AgZn₃Al₂ (Pmc2₁) by DFT (r2SCAN) -> width of hyperbolic range 0.00 eV, mean interband ε2 from 800 to 2500 nm 75
Sr₂PtIn (Amm2) by DFT (r2SCAN) -> width of hyperbolic range 0.00 eV, mean interband ε2 from 800 to 2500 nm 27
Sc₄IrPd₃ (P4/mmm) by DFT (r2SCAN) -> width of hyperbolic range 0.00 eV, mean interband ε2 from 800 to 2500 nm 21
Rh2NiSn (I4/mmm) by DFT (r2SCAN) -> width of hyperbolic range 0.00 eV, mean interband ε2 from 800 to 2500 nm 27
ScPt₂Zn₄ (P4₂/mnm) by DFT (r2SCAN) -> width of hyperbolic range 0.00 eV, mean interband ε2 from 800 to 2500 nm 40
Ca2In3Ge2 (Cmmm) by DFT (r2SCAN) -> width of hyperbolic range 0.00 eV, mean interband ε2 from 800 to 2500 nm 41
NbRh₄Al₅ (P4/mmm) by DFT (r2SCAN) -> width of hyperbolic range 0.00 eV, mean interband ε2 from 800 to 2500 nm 31
Y₄CuAg₃ (P4/mmm) by DFT (r2SCAN) -> width of hyperbolic range 0.00 eV, mean interband ε2 from 800 to 2500 nm 29
Sn₄Bi (R3̄m) by r²SCAN+rVV10 -> width of hyperbolic range 0.00 eV, mean interband ε2 from 800 to 2500 nm 54
Ti₃SnN₂ (P6₃/mmc) by DFT (r2SCAN) -> width of hyperbolic range 0.00 eV, mean interband ε2 from 800 to 2500 nm 54
NiPdGa₂ (P2₁) by DFT (r2SCAN) -> width of hyperbolic range 0.00 eV, mean interband ε2 from 800 to 2500 nm 35
LaHfZn17 (R3m) by DFT (r2SCAN) -> width of hyperbolic range 0.00 eV, mean interband ε2 from 800 to 2500 nm 48
MgIn₆Ga (P4/mmm) by DFT (r2SCAN) -> width of hyperbolic range 0.00 eV, mean interband ε2 from 800 to 2500 nm 101
HfZr₉Sn₂ (P4/mmm) by DFT (r2SCAN) -> width of hyperbolic range 0.00 eV, mean interband ε2 from 800 to 2500 nm 54
Ca₂Pd₃Ga₄Al (P4̄m2) by DFT (r2SCAN) -> width of hyperbolic range 0.00 eV, mean interband ε2 from 800 to 2500 nm 42
La2Pt2Ag (P4/mbm) by DFT (r2SCAN) -> width of hyperbolic range 0.00 eV, mean interband ε2 from 800 to 2500 nm 33